BEEF-vdW predicts that the (100) surface of CeCoGe in P4/nmm (4.1 Å film) has a work function of 3.1 eV. DFT-PBEsol gives a thin (100)-oriented layer of Pd8CuIn2 (about 13 Å thick (on the ordered crystal's own axes)) a work function of 4.5 eV. DFT (r2SCAN) predicts that YCo2Si2(1 0 0) in I4/mmm, tetragonal (3.8 Å film) has a work function of 4.2 eV. hybrid DFT (HSE06) gives YCoRuGe2(1 0 0) in I-4m2, tetragonal (8.1 Å film) a work function of 4.5 eV. DFT (LDA) gives a (11-20) slab of CrN (chromium(III) nitride) in P6_3/mmc, hexagonal (5.3 Å film) (remark: doubtful) a work function of 4.7 eV. DFT-PBEsol predicts that Sc5As4Se(1 1 0) in I4/m, tetragonal (6.0 Å film) has a work function of 3.9 eV. SCAN+rVV10 gives MnFe2Ni3(1 0 1) in P4/mmm, tetragonal (4.8 Å film) a work function of 4.4 eV. HSEsol gives a thin (110)-oriented layer of RhCu4Al5 (about 9 Å thick ({310} on the underlying cubic axes)) a work function of 4.3 eV. DFT-PBEsol gives ScAsTe(0 1 0) in Pnma, orthorhombic (7.8 Å film) a work function of 4.4 eV. DFT (LDA) gives an atomically thin sheet of HfPtSe3Te in Cm, monoclinic (2 layers) (remark: doubtful) a work function of 5.0 eV. DFT (r2SCAN) gives the (110) surface of Zr2FeIn in P4/mmm (6.7 Å film) (remark: doubtful) a work function of 4.1 eV. LDA+SOC predicts that a (100) film of ScTe4 (about 13 Å thick, with Se for the outermost Te) has a work function of 5.4 eV.